PET-OMat-S (machine-learned potential) gives Cu2STe (space group P-4m2) an elastic modulus C44 of 23.21 GPa, a Hill-averaged Poisson ratio of 0.408, an isotropic aggregate V_P of 3.981 km/s, a polycrystalline shear wave velocity of 1.568 km/s and a Debye temperature (elastic) of 191.5 K. DFT (r2SCAN) gives Sc2S (space group P-3m1) a density of states within about 0.2 eV of the Fermi energy of 0.999 states/eV per atom and a Fermi-surface average of v_F of 2.403 10⁵ m/s.